DFT results

(100)-oriented monoclinic BiCl₆CuTl surface in C2, No. 5, d_slab = 10.4 Å
functional: r²SCAN+rVV10
E_vac − E_VBM: 7.0 eV

Mg3Sc4Al in P4/mmm
functional: vdW-DF2
D(E) averaged from about 0.4 eV below to about 0.4 eV above E_F: 0.990 states/eV per atom

thallium fluoride, (010) thin film, approximately 9 Å thick, with Cs on the outermost Tl sites
functional: PBEsol
E_vac − E_VBM: 4.3 eV

ScPd5Te in P4/mmm, Se substituting for Te, 1 in 4
functional: PBEsol
ΔE_sub: 0.2 eV

(001)-oriented orthorhombic Mo₆NbTa₅ surface in Immm, No. 71, d_slab = 6.8 Å
functional: r2SCAN
mean NN distance: 2.749 Å
height difference between the highest and lowest nuclei in the film: 4.494 Å
minimum atomic pair distance r_min: 2.733 Å

(110)-oriented tetragonal La₄Mg₃Y surface in P4/mmm, No. 123, d_slab = 5.4 Å
functional: PBEsol
work function Φ: 3.3 eV

(0001)-oriented trigonal Ag₇Pd₂ surface in P-31m, No. 162, d_slab = 20.8 Å
functional: r2SCAN
E_surf: 0.9 J/m^2

orthorhombic As₂CrMo in Pmc2₁, No. 26
functional: SevenNet-0 (machine-learned potential)
V/N: 16 A^3/atom

hexagonal Al₃C₃Sc in P6₃/mmc, No. 194, Hf(Sc) center, on 1 of 6 sublattice sites
functional: r2SCAN
theoretical maximum bandgap in the neighbourhood of the Fermi energy: 0.218 eV
theoretical HOMO-LUMO energy gap ΔE_HL: 0.000 eV

trigonal CsF₆KSn in P3m1, No. 156
functional: PBEsol
remark: doubtful
reciprocal of the direction-averaged inverse hole effective mass: 8.403 m_e
polycrystalline transverse sound velocity: 1.346 km s⁻¹
Debye temperature derived from elastic moduli: 173.5 K

(100)-oriented tetragonal Ag₄Mg₂Sr surface in I4/mmm, No. 139, d_slab = 3.6 Å
functional: r²SCAN+SOC
remark: doubtful: it includes the strain energy of another functional's geometry
E_surf: 1.0 J/m^2

Hg2STe in I-42d, (110) surface, 4.4 Å film
functional: r²SCAN+SOC
electron affinity: 3.9 eV

rhombohedral AgMg₄Pt₂ in R-3m, No. 166, Cu(Ag) center, on 1 of 4 sublattice sites
functional: r2SCAN
D(E) averaged from about 0.4 eV below to about 0.4 eV above E_F: 0.328 states/eV per atom

orthorhombic ordered In₀.₂Al₀.₈P₀.₂As₀.₈ in Imm2, No. 44
functional: r2SCAN
unit-cell parameter a: 4.040 Å
lattice constant b: 4.041 Å
lattice parameter c: 28.66 Å

trigonal Pt₂S₅SeTi in P3m1, No. 156, Sb(Se) center, on 1 of 4 sublattice sites
functional: MACE-MPA-0+D3(BJ) (machine-learned potential)
ΔE_sub: 1.4 eV

(110)-oriented cubic CuIrPdTi surface in F-43m, No. 216, d_slab = 6.4 Å
functional: PBEsol
E_surf: 2.1 J/m^2

hexagonal Ge₃Ir₆SiY in P-6m2, No. 187
functional: HISS
D(E) averaged from about 0.4 eV below to about 0.4 eV above E_F: 0.208 states/eV per atom

LiCaGaN2 in P21/c, P substituting for N (site 2 of 2), 1 in 16
functional: PBEsol
theoretical maximum bandgap in the neighbourhood of the Fermi energy: 2.057 eV
theoretical HOMO-LUMO energy gap ΔE_HL: 2.057 eV

tetragonal Ge₂MnZr in P4/nmm, No. 129
functional: LDA
remark: doubtful: it includes the strain energy of another functional's geometry
formation energy per atom: -0.5 eV atom⁻¹

YZrPSe in R3m
functional: r2SCAN
D(E) averaged from about 0.2 eV below to about 0.2 eV above E_F: 0.281 states/eV per atom
mean carrier speed at the Fermi energy: 3.452 10⁵ m/s

(110)-oriented Heusler GaMnRu₂ surface, d_slab = 8.4 Å
functional: SOGGA
remark: not the ground state
total magnetic moment per atom: 0.6 Bohr magnetons per atom

(100)-oriented orthorhombic AuS₄V₂ surface in Imm2, No. 44, d_slab = 4.7 Å
functional: WC
work function Φ: 4.9 eV

monoclinic SbTe₅ in P2/m, No. 10
functional: r2SCAN
unit-cell parameter a: 5.861 Å
lattice constant b: 4.256 Å
lattice parameter c: 8.084 Å

ilmenite-type ZnGeO3 in R-3, Cu substituting for Zn, 1 in 8
functional: AM05
total spin moment per cell: 1 Bohr magnetons
largest local spin magnetic moment μ_spin: 0.589 Bohr magnetons